Computed values

CuMnS2 [I-42d] by r²SCAN → interband contribution to ε$_2$ at 0.5 eV 15, interband contribution to ε$_2$ at 0.75 eV 3.9, interband contribution to ε$_2$ at 1 eV 1.6, interband contribution to ε$_2$ at 1.25 eV 0.83, interband contribution to ε$_2$ at 1.5 eV 0.45, interband contribution to ε$_2$ at 2 eV 0.34
C$_{14}$H$_{13}$BrO$_4$ [P$\bar{1}$] by r²SCAN+rVV10 → electron density-of-states effective mass 6.6 mₑ, conduction band effective density of states N$_c$ at room temperature 4.3e+20 cm^-3, energy of the next conduction band above the lowest one 0.07 eV, effective mass of holes 7.1 mₑ, hole DOS mass m$_{dh}$ 8.9 mₑ, effective density of states at the valence band edge at room temperature 6.7e+20 cm^-3
Ti$_6$IrGa [Pm$\bar{3}$] by r²SCAN → DOS at the Fermi level (SOC included) 0.67 per eV per atom
CaYAgTe$_3$ [Cmcm] by r²SCAN+rVV10 → electron density-of-states effective mass 1.0 mₑ, conduction band effective density of states N$_c$ at room temperature 2.6e+19 cm^-3, energy of the next conduction band above the lowest one 0.05 eV, effective mass of holes 0.53 mₑ, hole DOS mass m$_{dh}$ 0.73 mₑ, effective density of states at the valence band edge at room temperature 1.6e+19 cm^-3
AlAsO$_4$ [Cmcm] by r²SCAN → average partial charge on aluminum by Bader partitioning 2.60 e, average partial charge on arsenic by Bader partitioning 2.89 e, average partial charge on oxygen by Bader partitioning -1.37 e
Yb$_3$B$_5$O$_{12}$ [Pmna] by r²SCAN → B–O nearest-neighbor distance 1.40 Å, Yb–O nearest-neighbor distance 2.16 Å
MnFeSe$_4$ [P2/m] by r²SCAN+rVV10 → ΔE$_f$ -0.46 eV/atom
CsZnAuS$_2$ [Cmme] by r²SCAN + SOC → valence-band spin-splitting energy 0.00 meV, α (VB spin splitting) 0.00 eV Å, magnitude of the conduction-band spin splitting 0.00 meV, spin-splitting coefficient α for conduction electrons 0.00 eV Å